## AlNi2Ba (Pmmn)
r2SCAN results
ε1 at 633 nm: -1.4
imaginary part of the dielectric function at 633 nm: 15

## Cu4Ni3Y2 (Fmmm)
r2SCAN results
ε1 at 633 nm: -6.0
imaginary part of the dielectric function at 633 nm: 15

## Er2Ni3B6 (Cmmm)
r2SCAN results
ε1 at 633 nm: -5.2
imaginary part of the dielectric function at 633 nm: 19

## Al2Au4La3 (C2/m)
r2SCAN results
ε1 at 633 nm: -6.3
imaginary part of the dielectric function at 633 nm: 15